Simulation summary

| Formula | System | Functional | Remark | a_iso(¹¹⁵In) [MHz] | Principal value of A(¹¹⁵In) with the smallest magnitude [MHz] | Principal value of A(¹¹⁵In) with the second-largest magnitude [MHz] | Largest-magnitude eigenvalue of the In-115 hyperfine matrix [MHz] |
|---|---|---|---|---|---|---|---|
| low-density amorphous structure of InGaZnO4 at 5.24 grams per cubic centimetre | In atom (neighbours O at 2.12, 2.13, 2.20, 2.22, 2.24 and 2.40 Å; nearest metal Zn at 3.06 Å; 4.86 Å from the defect) at an O vacancy (charge +1; the missing O was bonded to 2 In and 1 Zn; nearest metals In at 2.0 Å, In at 2.0 Å, Zn at 2.2 Å, Zn at 3.1 Å and Ga at 3.1 Å) | HSE06 on r²SCAN geometries | not checked against measurements; a learned potential made the glass; this method's Ga and In couplings were 30 to 70% too small in two measured radicals; the isotropic part lacks core polarization; this form is never the stable one in HSE06 | 95.0 | 93.0 | 93.0 | 98.0 |